A surface Al atom (bonded to 6 Ni and 3 Al, and to O of the adsorbate; 0.1 Å above the adsorbate-free surface's top heavy atom) beside intact adsorbed COS on bare NiAl(110) surface (areal coverage of 1.08 per square nanometer) was studied in r²SCAN+rVV10 (remark: at best metastable, as a reacted form is lower), where its minimum Al–Ni bond length equals 2.39 Å, its Al-Ni bond length (max) equals 2.71 Å, its shortest Al–Al bond equals 2.89 Å, its Al-Al bond length (max) equals 2.91 Å and its Al(surface)-O(adsorbate) bond distance equals 1.86 Å.